Relaxed structures from a DFT study of C on Si's site near the interface of SiO2 on 4H-SiC(1-100)

They can include metastable forms and reference structures, such as a clean host or a free molecule. Learned potentials proposed many of the starting structures, and made any amorphous part.

A periodic cell (C81H4O69Si111, charge -1, net moment 1 μB), relaxed in r2SCAN:
265
Lattice="12.3112 0 0 0 10.0772 0 -0.1149 0.7693 25.09" pbc="T T T"
Si 7.6 5.184 0.143
C 4.689 7.006 0.125
C 7.778 7.078 0.175
H 3.032 9.96 0.164
Si 10.712 5.13 0.349
C 1.473 7.156 0.266
Si 1.48 5.265 0.374
C 10.737 7.024 0.38
C 5.953 4.681 0.897
Si 6.172 7.754 1.036
Si 6.002 2.742 1.063
C 9.105 4.542 1.118
Si 3.077 7.641 1.128
C 6.142 9.64 1.146
Si 12.273 2.631 1.158
Si 9.147 2.701 1.209
Si 2.991 2.834 1.151
C 12.241 4.512 1.164
Si 12.274 7.738 1.195
Si 9.208 7.76 1.186
C 3.048 9.551 1.184
C 12.21 9.613 1.196
C 9.169 9.657 1.175
C 2.867 4.619 1.3
Si 1.49 0.151 2.028
Si 4.566 0.195 2.004
C 1.497 2.033 2.026
C 4.519 2.098 1.997
C 7.569 2.116 2.024
Si 7.628 0.203 2.068
Si 10.701 0.18 2.091
C 10.704 2.071 2.065
Si 6.029 5.225 2.812
C 6.123 7.12 2.844
Si 9.139 5.207 2.898
Si 12.254 5.175 2.944
C 3.031 7.11 2.942
C 9.181 7.105 2.938
Si 2.987 5.216 2.95
C 12.262 7.082 2.953
Si 1.479 2.693 3.803
Si 4.541 2.708 3.78
Si 7.604 2.712 3.796
Si 10.707 2.696 3.822
C 4.548 4.592 3.805
C 7.587 4.598 3.762
C 10.684 4.583 3.812
Si 1.494 7.726 3.824
Si 4.573 7.744 3.774
Si 7.635 7.735 3.794
Si 10.723 7.72 3.829
C 1.475 9.613 3.822
C 4.569 9.635 3.797
C 7.639 9.628 3.831
C 10.707 9.611 3.85
C 1.454 4.578 3.887
Si 3.021 0.176 4.687
Si 6.094 0.185 4.694
Si 9.172 0.18 4.719
Si 12.254 0.173 4.711
C 3.015 2.071 4.695
C 6.082 2.077 4.684
C 9.157 2.078 4.7
C 12.244 2.069 4.709
Si 1.461 5.211 5.627
Si 4.555 5.22 5.569
Si 7.616 5.223 5.556
Si 10.702 5.216 5.588
C 1.482 7.108 5.618
C 4.573 7.119 5.572
C 7.639 7.117 5.579
C 10.717 7.108 5.608
Si 6.093 2.701 6.446
Si 3.012 2.7 6.46
Si 9.172 2.702 6.475
Si 12.242 2.7 6.476
C 3.021 4.59 6.499
C 6.089 4.589 6.459
C 9.163 4.591 6.47
C 12.223 4.589 6.514
Si 3.031 7.734 6.476
Si 6.106 7.741 6.463
Si 9.178 7.738 6.48
Si 12.252 7.734 6.498
C 3.019 9.624 6.477
C 6.104 9.629 6.475
C 9.183 9.627 6.497
C 12.251 9.623 6.496
C 4.559 2.074 7.324
Si 4.562 10.255 7.345
C 1.465 2.075 7.357
C 7.632 2.076 7.351
C 10.714 2.083 7.393
Si 1.478 10.257 7.367
Si 7.643 10.26 7.363
Si 10.721 10.261 7.387
Si 6.096 5.221 8.223
C 6.121 7.114 8.241
Si 3.027 5.218 8.277
Si 9.177 5.224 8.251
Si 12.228 5.22 8.283
C 3.037 7.113 8.272
C 9.184 7.118 8.265
C 12.246 7.114 8.292
Si 1.46 2.695 9.122
Si 4.567 2.701 9.073
Si 7.636 2.704 9.115
C 7.628 4.592 9.095
Si 4.599 7.729 9.136
Si 7.651 7.745 9.147
C 4.573 9.614 9.119
C 7.656 9.631 9.145
Si 10.722 2.71 9.18
C 1.461 4.585 9.154
C 4.584 4.591 9.165
C 10.695 4.602 9.214
Si 1.488 7.739 9.151
Si 10.705 7.745 9.181
C 1.476 9.626 9.155
C 10.731 9.634 9.176
C 3.026 2.046 9.913
C 6.084 2.068 9.959
C 9.168 2.076 10.022
Si 3.037 10.225 10.001
Si 6.105 10.261 9.991
Si 9.193 10.271 10.046
C -0.042 2.095 10.11
Si 12.263 10.268 10.082
Si 7.627 5.233 10.839
Si 1.462 5.233 10.918
C 1.497 7.124 10.936
C 4.647 7.112 10.929
C 7.662 7.132 10.94
Si 4.628 5.219 10.973
Si 10.696 5.255 11.018
C 10.691 7.149 10.996
Si 3.015 2.698 11.609
Si 6.046 2.676 11.709
C 3.016 4.587 11.743
Si 9.187 2.685 11.79
C 9.101 4.561 11.773
Si 3.093 7.698 11.77
Si -0.051 7.761 11.814
Si 6.156 7.801 11.835
C 3.056 9.568 11.789
C 6.119 9.675 11.764
C 9.204 9.694 11.845
Si -0.037 2.752 11.927
C 6.188 4.549 11.856
C 12.245 4.648 11.936
Si 9.158 7.816 11.877
C -0.038 9.624 11.889
C 4.495 2.09 12.591
C 7.582 2.118 12.631
Si 4.572 10.276 12.649
C 1.593 2.048 12.653
C 10.712 2.088 12.719
Si 1.554 10.219 12.687
Si 7.629 10.329 12.674
Si 10.748 10.293 12.802
O 8.683 4.944 13.146
O 3.272 6.93 13.228
O 12.217 7.101 13.32
Si 2.983 5.338 13.445
Si 7.138 4.451 13.515
O 6.372 7.503 13.47
O 8.963 7.565 13.514
Si 0.073 5.504 13.623
H 10.642 2.485 13.741
O 7.288 2.839 13.886
O 2.107 2.521 13.955
Si 3.751 2.778 14.124
H 4.605 9.821 14.055
O 1.56 5.254 14.194
O 1.73 9.71 14.218
O 7.596 9.726 14.194
O 3.997 4.406 14.321
Si 7.648 8.097 14.343
O 10.838 9.852 14.386
O 11.415 5.083 14.844
O 6.644 5.142 14.855
O 4.197 2.091 15.491
O 2.824 7.736 15.739
Si 1.788 8.995 15.662
O 7.666 7.828 15.941
Si 11.217 9.428 15.912
O 0.262 8.526 15.97
Si 11.405 4.691 16.415
Si 6.155 5.161 16.39
O 11.087 3.105 16.511
O 5.111 6.401 16.497
O 9.985 8.68 16.609
O 2.319 10.098 16.739
O 11.559 0.623 16.839
Si 4.013 7.522 16.84
Si 4.243 2.848 16.922
O 5.555 3.765 16.948
O 3.036 3.903 17.132
O 10.2 5.483 17.124
O 4.655 9.022 17.091
O 0.519 4.937 17.192
O 7.495 5.256 17.24
Si 8.535 8.357 17.247
Si 11.796 2.041 17.506
O 1.046 2.426 17.692
Si 3.623 10.153 17.715
O 4.219 1.572 17.927
Si 1.615 3.937 17.888
Si 8.854 5.537 18.021
O 7.832 9.651 17.979
O 3.255 7.115 18.219
O 8.698 7.146 18.348
O 11.202 2.187 18.992
O 8.961 4.36 19.146
O 3.215 9.606 19.186
O 1.908 4.3 19.434
Si 8.109 10.204 19.518
Si 3.385 8.028 19.559
O 9.689 9.805 19.609
O 8 1.787 19.807
O 4.902 7.8 20.06
Si 8.666 3.253 20.331
O 11.785 8.183 20.327
O 2.172 7.625 20.519
O 7.101 9.312 20.484
Si 11.425 2.203 20.601
Si 10.765 9.396 20.748
Si 1.36 4.374 20.967
Si 6.169 8.057 21.034
O 11.626 0.662 21.077
O 10.028 2.84 21.115
O 0.357 3.095 21.131
O 0.478 5.747 21.057
Si 0.68 7.355 21.085
O 6.981 6.656 21.183
O 7.862 4.177 21.424
O 9.754 8.996 21.933
O 2.627 4.323 22.02
Si 7.86 5.655 22.131
O 9.286 6.461 22.296
O 5.493 8.291 22.471
O 0.622 7.906 22.582
Si 9.414 7.911 23.053
O 2.948 8.901 23.155
Si 2.903 4.675 23.619
Si 4.502 8.828 23.609
O 7.377 5.465 23.668
Si 1.413 8.76 23.688
O 0.776 10.28 23.706
O 4.974 10.405 23.733
O 7.63 0.897 23.853
O 10.481 0.857 23.888
O 1.531 5.497 23.922
O 4.269 5.608 23.925
O 8.021 8.256 23.865
H 10.64 5.495 24.024
O 10.673 8.127 24.054
Si 6.145 1.094 24.543
Si 11.974 1.012 24.571
Si 9.055 1.203 24.596
O 2.948 3.341 24.578
O 5.902 2.703 24.705
O -0.111 2.632 24.765
O 9.063 2.827 24.797
C 4.798 6.233 25.085

A periodic cell (C81H4O69Si111), relaxed in r2SCAN:
265
Lattice="12.3112 0 0 0 10.0772 0 -0.1149 0.7693 25.09" pbc="T T T"
Si 7.531 5.175 0.143
C 4.57 6.979 0.22
C 7.74 7.068 0.187
H 3.051 9.994 0.157
Si 10.731 5.145 0.34
Si 1.51 5.321 0.315
C 4.468 5.264 0.291
C 1.47 7.19 0.254
C 10.726 7.037 0.376
C 5.895 4.627 0.978
Si 6.031 2.698 1.084
Si 12.295 2.654 1.138
Si 3.058 2.808 1.117
C 9.099 4.545 1.103
C 3.159 4.739 1.14
Si 3.049 7.72 1.142
Si 6.13 7.715 1.064
Si 9.156 2.701 1.199
C 0.002 4.541 1.159
Si 9.19 7.756 1.189
Si 12.264 7.765 1.188
C 3.05 9.599 1.182
C 6.141 9.612 1.164
C 12.226 9.645 1.186
C 9.175 9.654 1.169
Si 1.504 0.192 2.021
Si 4.582 0.187 2.019
C 1.538 2.101 2.006
C 4.539 2.086 2.008
C 7.591 2.098 2.029
C 10.727 2.09 2.047
Si 7.638 0.184 2.074
Si 10.709 0.192 2.082
Si 6.068 5.216 2.853
Si 9.155 5.213 2.893
Si 12.275 5.205 2.934
Si 3.063 5.263 2.941
C 3.041 7.142 2.937
C 6.136 7.108 2.867
C 9.191 7.109 2.94
C 12.274 7.105 2.943
Si 1.508 2.708 3.799
Si 4.561 2.706 3.796
Si 7.629 2.706 3.802
Si 10.727 2.708 3.813
C 1.512 4.598 3.812
C 4.574 4.596 3.814
C 7.618 4.592 3.772
C 10.712 4.595 3.794
Si 7.651 7.736 3.808
Si 10.733 7.735 3.828
Si 1.5 7.752 3.825
Si 4.593 7.755 3.789
C 1.492 9.641 3.809
C 4.584 9.64 3.805
C 7.655 9.627 3.836
C 10.724 9.626 3.841
Si 3.036 0.186 4.695
Si 6.114 0.188 4.703
Si 9.191 0.185 4.721
Si 12.269 0.189 4.708
C 3.032 2.081 4.694
C 6.101 2.08 4.685
C 9.183 2.083 4.695
C 12.27 2.087 4.691
Si 1.5 5.229 5.599
Si 4.578 5.228 5.584
Si 7.641 5.227 5.567
Si 10.723 5.228 5.579
C 1.5 7.124 5.605
C 4.588 7.124 5.574
C 7.657 7.12 5.584
C 10.733 7.119 5.601
Si 3.03 2.707 6.466
Si 6.114 2.705 6.453
Si 9.194 2.708 6.475
Si 12.264 2.71 6.47
C 3.039 4.598 6.489
C 6.111 4.593 6.46
C 9.19 4.597 6.465
C 12.258 4.599 6.479
Si 3.047 7.744 6.481
Si 6.124 7.747 6.471
Si 9.196 7.746 6.484
Si 12.267 7.745 6.496
C 3.034 9.633 6.475
C 6.121 9.634 6.477
C 9.201 9.635 6.494
C 12.269 9.634 6.487
C 4.577 2.08 7.322
C 7.653 2.082 7.347
C 1.483 2.083 7.351
C 10.737 2.092 7.383
Si 1.493 10.265 7.37
Si 4.578 10.262 7.35
Si 7.661 10.266 7.367
Si 10.739 10.269 7.388
Si 6.114 5.227 8.229
C 6.136 7.119 8.241
Si 3.042 5.225 8.278
Si 9.197 5.231 8.251
Si 12.252 5.229 8.27
C 3.051 7.12 8.268
C 9.201 7.124 8.262
C 12.263 7.122 8.282
Si 1.475 2.701 9.123
Si 4.583 2.707 9.076
Si 7.654 2.71 9.117
C 1.477 4.591 9.146
C 7.647 4.598 9.092
Si 4.613 7.735 9.14
Si 7.667 7.751 9.15
C 4.587 9.619 9.118
C 7.672 9.636 9.143
Si 10.741 2.716 9.178
C 4.598 4.596 9.162
C 10.718 4.608 9.2
Si 1.502 7.746 9.151
Si 10.721 7.751 9.18
C 1.49 9.633 9.152
C 10.747 9.641 9.171
C 3.041 2.051 9.91
C 6.1 2.073 9.956
C 9.187 2.082 10.017
Si 3.05 10.23 10.005
Si 6.12 10.266 9.993
Si 9.209 10.276 10.047
C -0.026 2.101 10.105
Si -0.034 10.273 10.084
Si 7.641 5.238 10.84
Si 1.474 5.238 10.916
C 1.509 7.129 10.931
C 4.658 7.117 10.927
C 7.674 7.136 10.937
Si 4.641 5.223 10.977
Si 10.712 5.26 11.013
C 10.704 7.153 10.991
Si 3.027 2.702 11.61
Si 6.059 2.68 11.711
C 3.027 4.591 11.741
Si 9.202 2.688 11.791
C 9.115 4.564 11.767
Si 3.103 7.701 11.772
Si -0.039 7.765 11.812
Si 6.168 7.805 11.834
C 3.067 9.572 11.789
C 6.131 9.678 11.762
C 9.215 9.697 11.841
Si -0.024 2.756 11.927
C 6.2 4.553 11.853
C -0.054 4.652 11.93
Si 9.169 7.82 11.877
C -0.028 9.629 11.885
C 1.604 2.05 12.65
C 4.508 2.093 12.589
C 7.596 2.12 12.629
C 10.726 2.091 12.717
Si 1.563 10.222 12.689
Si 4.584 10.279 12.651
Si 7.641 10.332 12.675
Si 10.757 10.296 12.801
O 8.696 4.949 13.14
O 3.279 6.932 13.228
O 12.227 7.105 13.315
Si 2.989 5.339 13.448
Si 7.151 4.455 13.518
O 6.38 7.501 13.465
O 8.971 7.567 13.512
Si 0.078 5.508 13.622
H 10.656 2.488 13.74
O 7.303 2.842 13.882
O 2.116 2.525 13.95
Si 3.761 2.779 14.125
H 4.617 9.822 14.055
O 1.564 5.253 14.192
O 1.728 9.706 14.216
O 7.605 9.726 14.192
O 4.005 4.406 14.321
Si 7.654 8.096 14.343
O 10.83 9.844 14.38
O 11.404 5.086 14.83
O 6.653 5.139 14.859
O 4.199 2.083 15.489
O 2.807 7.732 15.744
Si 1.773 8.991 15.663
O 7.658 7.821 15.939
Si 11.202 9.421 15.908
O 0.246 8.519 15.965
Si 11.379 4.686 16.399
Si 6.138 5.16 16.388
O 11.066 3.099 16.492
O 5.094 6.401 16.483
O 9.964 8.688 16.614
O 2.299 10.096 16.74
O 11.547 0.617 16.828
Si 3.998 7.519 16.839
Si 4.228 2.842 16.92
O 5.534 3.768 16.948
O 3.011 3.89 17.114
O 10.169 5.464 17.116
O 4.637 9.019 17.098
O 0.494 4.936 17.172
O 7.463 5.262 17.259
Si 8.517 8.351 17.252
Si 11.766 2.036 17.493
O 1.012 2.424 17.699
Si 3.603 10.15 17.716
O 4.197 1.57 17.931
Si 1.588 3.934 17.862
Si 8.831 5.531 18.025
O 7.789 9.631 17.991
O 3.25 7.106 18.224
O 8.692 7.141 18.353
O 11.151 2.166 18.974
O 8.928 4.357 19.16
O 3.189 9.602 19.187
O 1.873 4.313 19.409
Si 8.055 10.192 19.526
Si 3.35 8.025 19.559
O 9.636 9.795 19.62
O 7.95 1.776 19.814
O 4.848 7.796 20.115
Si 8.624 3.24 20.331
O 11.73 8.162 20.34
O 2.121 7.62 20.502
O 7.05 9.304 20.509
Si 11.377 2.18 20.579
Si 10.714 9.382 20.749
Si 1.305 4.356 20.924
O 9.987 2.819 21.112
O 0.313 3.077 21.1
O 0.443 5.733 21.071
Si 0.637 7.345 21.079
Si 6.135 8.036 21.058
O 11.583 10.722 21.074
O 6.967 6.642 21.174
O 7.828 4.156 21.444
O 9.703 8.977 21.939
O 2.58 4.272 21.985
Si 7.814 5.635 22.14
O 9.243 6.429 22.354
O 5.488 8.199 22.531
O 0.597 7.898 22.584
Si 9.374 7.898 23.064
O 2.939 8.869 23.137
Si 2.842 4.608 23.562
Si 4.473 8.746 23.64
O 7.279 5.464 23.673
Si 1.4 8.774 23.658
O 0.781 10.298 23.688
O 4.973 10.318 23.778
O 7.624 0.882 23.857
O 10.486 0.87 23.885
O 1.502 5.467 23.903
O 7.989 8.252 23.889
O 4.162 5.55 24.017
H 10.686 5.495 24.022
O 10.644 8.133 24.051
Si 6.141 1.048 24.554
Si 11.98 1.034 24.553
Si 9.053 1.2 24.588
O 2.91 3.301 24.561
O -0.09 2.655 24.749
O 5.887 2.66 24.724
O 9.057 2.825 24.789

A periodic cell (C81H4O69Si111, charge +1, net moment 1 μB), relaxed in r2SCAN:
265
Lattice="12.3112 0 0 0 10.0772 0 -0.1149 0.7693 25.09" pbc="T T T"
C 4.869 5.446 0.027
Si 7.608 5.201 0.121
C 4.697 6.968 0.137
H 3.043 9.952 0.147
C 7.779 7.085 0.174
Si 10.703 5.14 0.334
Si 1.427 5.297 0.332
C 1.479 7.164 0.254
C 10.737 7.029 0.372
C 5.89 4.684 0.904
Si 6.011 2.704 1.048
Si 12.267 2.625 1.146
Si 3 2.75 1.149
C 9.088 4.542 1.109
Si 3.054 7.671 1.14
Si 6.188 7.755 1.068
C 6.146 9.633 1.142
Si 9.145 2.695 1.198
C 12.248 4.514 1.163
Si 9.213 7.768 1.193
Si 12.266 7.751 1.197
C 3.061 9.557 1.173
C 12.216 9.623 1.183
C 9.173 9.662 1.165
C 2.791 4.574 1.344
Si 1.489 0.144 2.03
Si 4.582 0.182 2.014
C 1.499 2.039 2.02
C 4.528 2.092 1.994
C 7.566 2.117 2.013
Si 7.637 0.199 2.07
Si 10.703 0.184 2.088
C 10.706 2.079 2.053
Si 9.142 5.217 2.902
Si 12.246 5.19 2.949
Si 6.05 5.255 2.85
C 3.044 7.117 2.93
C 6.133 7.132 2.857
C 9.186 7.111 2.937
C 12.267 7.091 2.945
Si 3.006 5.243 3.015
Si 1.484 2.686 3.816
Si 4.55 2.702 3.797
Si 7.609 2.712 3.799
Si 10.71 2.7 3.822
C 4.563 4.594 3.8
C 7.592 4.601 3.756
C 10.688 4.588 3.802
Si 1.49 7.736 3.833
Si 7.652 7.747 3.813
Si 10.726 7.73 3.837
Si 4.586 7.759 3.794
C 1.484 9.62 3.815
C 4.576 9.641 3.797
C 7.647 9.636 3.828
C 10.714 9.618 3.842
C 1.458 4.578 3.865
Si 3.027 0.179 4.699
Si 6.105 0.189 4.706
Si 9.18 0.186 4.726
Si 12.257 0.177 4.718
C 3.021 2.076 4.691
C 6.088 2.081 4.681
C 9.163 2.084 4.691
C 12.25 2.074 4.699
Si 1.472 5.22 5.636
Si 4.569 5.227 5.59
Si 7.625 5.23 5.569
Si 10.707 5.224 5.592
C 1.491 7.113 5.608
C 4.58 7.123 5.57
C 7.647 7.122 5.58
C 10.724 7.114 5.604
Si 3.019 2.702 6.472
Si 6.102 2.704 6.458
Si 9.179 2.706 6.48
Si 12.248 2.703 6.482
C 3.029 4.593 6.49
C 6.098 4.592 6.458
C 9.171 4.595 6.463
C 12.234 4.592 6.498
Si 3.038 7.741 6.487
Si 6.115 7.748 6.475
Si 9.187 7.745 6.49
Si 12.258 7.741 6.505
C 3.026 9.629 6.474
C 6.111 9.634 6.473
C 9.19 9.634 6.493
C 12.259 9.628 6.49
C 4.566 2.078 7.322
C 7.64 2.08 7.347
C 1.471 2.079 7.352
C 10.721 2.088 7.386
Si 1.484 10.261 7.375
Si 4.569 10.26 7.355
Si 7.651 10.265 7.372
Si 10.727 10.266 7.394
Si 6.103 5.226 8.234
C 6.127 7.118 8.239
Si 3.034 5.223 8.286
Si 9.184 5.229 8.258
Si 12.237 5.225 8.287
C 3.044 7.117 8.268
C 9.191 7.123 8.263
C 12.254 7.118 8.285
Si 1.466 2.698 9.129
Si 4.573 2.705 9.082
Si 7.643 2.708 9.123
C 1.468 4.589 9.148
C 7.636 4.596 9.093
Si 4.605 7.734 9.144
C 4.579 9.617 9.118
C 7.663 9.635 9.143
Si 10.729 2.714 9.185
C 4.59 4.594 9.162
C 10.704 4.605 9.206
Si 1.494 7.744 9.157
Si 10.712 7.749 9.186
Si 7.658 7.75 9.154
C 1.482 9.63 9.152
C 10.737 9.638 9.172
C 3.032 2.049 9.911
C 6.09 2.072 9.957
C 9.176 2.08 10.02
Si 3.042 10.229 10.008
Si 6.111 10.265 9.997
C -0.036 2.099 10.107
Si -0.042 10.272 10.088
Si 9.199 10.274 10.052
Si 7.632 5.237 10.844
Si 1.467 5.237 10.923
C 1.503 7.128 10.933
C 4.652 7.115 10.927
C 7.667 7.136 10.937
Si 4.634 5.222 10.982
Si 10.703 5.259 11.021
C 10.697 7.152 10.993
Si 3.02 2.701 11.614
Si 6.051 2.679 11.715
C 3.02 4.59 11.742
Si 9.194 2.687 11.796
C 9.107 4.563 11.77
Si 3.097 7.701 11.774
Si -0.045 7.765 11.815
Si 6.161 7.804 11.837
C 3.06 9.571 11.789
C 6.124 9.677 11.763
C 9.209 9.697 11.844
Si -0.031 2.756 11.933
C 6.193 4.553 11.855
C 12.25 4.652 11.933
Si 9.162 7.819 11.88
C -0.034 9.628 11.886
C 4.5 2.091 12.589
C 7.588 2.119 12.632
C 1.598 2.05 12.653
C 10.718 2.091 12.719
Si 1.558 10.221 12.691
Si 4.577 10.278 12.653
Si 7.634 10.331 12.679
Si 10.751 10.296 12.805
O 8.688 4.948 13.141
O 3.276 6.931 13.227
O 12.222 7.105 13.317
Si 7.145 4.455 13.521
Si 2.987 5.339 13.451
O 6.375 7.5 13.466
O 8.966 7.565 13.512
Si 0.075 5.509 13.627
H 10.647 2.488 13.742
O 7.293 2.841 13.884
O 2.112 2.525 13.953
Si 3.757 2.777 14.127
H 4.61 9.819 14.057
O 1.561 5.253 14.194
O 1.729 9.705 14.216
O 7.598 9.723 14.194
O 4.003 4.405 14.32
Si 7.649 8.094 14.344
O 10.835 9.847 14.383
O 11.406 5.088 14.837
O 6.653 5.144 14.86
O 4.204 2.081 15.487
O 2.816 7.731 15.739
Si 1.78 8.989 15.662
O 7.659 7.821 15.941
Si 11.21 9.422 15.91
O 0.253 8.52 15.968
Si 11.392 4.692 16.406
Si 6.15 5.157 16.392
O 11.079 3.105 16.501
O 5.103 6.395 16.496
O 9.974 8.681 16.61
O 2.309 10.094 16.739
O 11.551 0.617 16.837
Si 4.005 7.516 16.835
Si 4.245 2.84 16.918
O 5.553 3.761 16.949
O 3.032 3.895 17.112
O 10.19 5.475 17.129
O 4.646 9.014 17.101
O 0.511 4.938 17.177
Si 8.526 8.353 17.244
O 7.481 5.257 17.256
Si 11.786 2.038 17.491
O 1.034 2.424 17.691
Si 3.614 10.152 17.711
O 4.21 1.569 17.93
Si 1.609 3.934 17.854
Si 8.845 5.54 18.023
O 7.812 9.643 17.981
O 3.247 7.105 18.22
O 8.693 7.148 18.355
O 11.185 2.18 18.982
O 8.948 4.373 19.168
O 3.202 9.605 19.188
O 1.904 4.306 19.407
Si 3.369 8.029 19.545
Si 8.089 10.206 19.508
O 9.669 9.806 19.609
O 7.984 1.784 19.814
O 4.876 7.795 20.085
Si 8.658 3.246 20.327
O 11.765 8.172 20.334
O 2.162 7.624 20.524
O 7.086 9.312 20.495
Si 11.41 2.192 20.583
Si 10.748 9.395 20.734
Si 1.334 4.36 20.914
Si 6.166 8.047 21.015
O 11.614 0.654 21.078
O 10.02 2.833 21.117
O 0.35 3.082 21.121
O 0.476 5.736 21.07
Si 0.667 7.349 21.068
O 6.986 6.648 21.17
O 7.857 4.158 21.452
O 9.738 8.989 21.929
O 2.622 4.296 21.994
Si 7.844 5.642 22.12
O 9.263 6.443 22.354
O 5.506 8.227 22.49
O 0.612 7.882 22.585
Si 9.4 7.917 23.049
O 2.947 8.874 23.151
Si 2.848 4.609 23.566
Si 4.497 8.802 23.576
O 7.298 5.483 23.665
Si 1.401 8.763 23.656
O 0.789 10.286 23.697
O 4.977 10.361 23.745
O 7.632 0.895 23.843
O 10.489 0.866 23.88
O 1.547 5.493 23.913
O 8.011 8.276 23.88
H 10.657 5.49 24.017
O 4.209 5.617 24.054
O 10.661 8.137 24.053
Si 6.153 1.071 24.531
Si 11.98 1.019 24.552
Si 9.06 1.206 24.58
O 2.966 3.333 24.571
O 5.884 2.683 24.689
O -0.089 2.64 24.752
O 9.059 2.83 24.785
